Calculated properties

We ran PET-MAD, by classical dynamics at 300 K on ScZr (space group Pmmn, no. 59) (temperature: 1200) and found that its coefficient of linear thermal expansion (CLTE) at 300 K from MD simulations using a universal machine-learning potential is 5.8 10⁻⁶/K.
When InTa2S4 (space group Imm2, no. 44) (temperature: 1200) is calculated with PET-MAD, by classical dynamics at 300 K, the coefficient of linear thermal expansion (CLTE) at 300 K from MD simulations using a universal machine-learning potential is 20.0 10⁻⁶/K.
When CsCl-type ZrCu (temperature: 1200) is calculated with PET-OMat, by classical dynamics at 300 K, the coefficient of linear thermal expansion (CLTE) at 300 K from MD simulations using a universal machine-learning potential is 12.4 10⁻⁶/K.
When VNiP (space group P-62m, no. 189) (temperature: 1600) is calculated with PET-OMat, by classical dynamics at 300 K, the coefficient of linear thermal expansion (CLTE) at 300 K from MD simulations using a universal machine-learning potential is 11.8 10⁻⁶/K.
We ran PET-MAD, by classical dynamics at 300 K on Na2Ca(CO3)2 (space group P1, no. 1) (temperature: 800) and found that its coefficient of linear thermal expansion (CLTE) at 300 K from MD simulations using a universal machine-learning potential is 29.0 10⁻⁶/K.
When ordered Ga0.125Al0.875 (space group P4/mmm, no. 123) (temperature: 800) is calculated with PET-MAD, by classical dynamics at 300 K, the coefficient of linear thermal expansion (CLTE) at 300 K from MD simulations using a universal machine-learning potential is 26.2 10⁻⁶/K.
When ScNb4GaSi3 (space group P-1, no. 2) (temperature: 1600) is calculated with PET-MAD, by classical dynamics at 300 K, the coefficient of linear thermal expansion (CLTE) at 300 K from MD simulations using a universal machine-learning potential is 9.6 10⁻⁶/K.
We ran PET-MAD, by classical dynamics at 300 K on Ni3RuAl4 (space group Im-3m) (temperature: 1200) and found that its coefficient of linear thermal expansion (CLTE) at 300 K from MD simulations using a universal machine-learning potential is 13.2 10⁻⁶/K.
When La3MgO (space group Pm-3m, no. 221) (temperature: 1200) is calculated with PET-MAD, by classical dynamics at 300 K, the coefficient of linear thermal expansion (CLTE) at 300 K from MD simulations using a universal machine-learning potential is 13.4 10⁻⁶/K.
We ran PET-MAD, by classical dynamics at 300 K on rutile TaO2 (space group P4_2/mnm, no. 136) (temperature: 1600) and found that its coefficient of linear thermal expansion (CLTE) at 300 K from MD simulations using a universal machine-learning potential is 3.9 10⁻⁶/K.